compound, system, functional, remark, result
"Zn+Nb co-substituted GaN in the zinc blende structure (cation site fractions: Zn 33.3%, Nb 16.7%)", "zero pressure, one Ga₂₄Zn₁₆Nb₈N₄₈ SQS", HSE06 on r²SCAN+rVV10 geometries, this method missed its lab check, computed energy gap (counting any defect levels) 1.49 eV
"(2×2)-O/Ru(0001) (0.25 ML, hcp hollow)", "surface O atom (bonded to Ru, and to B of the adsorbate; 0.9 Å above the adsorbate-free surface's top heavy atom) beside reacted BCl3 (split into BCl2 (on O and Ru) and Cl (on Ru)), at a coverage of 0.99/nm²", PBEsol ΔSCF on r²SCAN+rVV10 geometries, "its lab check passed, but had no case like this; other products may be lower", binding energy Eb of the oxygen 1s level with respect to the Fermi energy after calibration to one experimental line 530.59 eV
V_Ga–H complex near the a-Al₂O₃/a-InGa₃Zn₂O₈ interface, distance from interface 1 into the amorphous InGa₃Zn₂O₈: 2.2 Å, r2SCAN, one site in one model; the defect moves or rebonds away from this site; not checked against measurements, "Eb (positive if bound) vs. interstitial H 5.5 Å into amorphous InGa₃Zn₂O₈, EF at mid-gap of amorphous InGa₃Zn₂O₈ 0.63 eV; H binding energy relative to interstitial H 5.5 Å into a-InGa₃Zn₂O₈, positive if bound, EF at the CBM of a-InGa₃Zn₂O₈ 0.63 eV"
amorphous SiO₂ surface carrying 4.1 × 10¹⁴ OH/cm², "loss peak (mostly the antisymmetric Si-O stretch of O bonded to two Si) in the infrared difference spectrum (after less before, reacting groups only, field normal to the surface, 20 cm-1 line width) of the step O-SiHCl2* + H2O → O-SiHCl(OH)* + HCl (earlier: SiHCl3 binds at O-H and loses Cl as HCl), in-plane cell area of 1.5 nm²", r²SCAN+rVV10, "such values missed their lab check in r2SCAN+rVV10; one small patch, and a learned potential made the glass; the product may have lower forms", wave number (harmonic) 1149 1/cm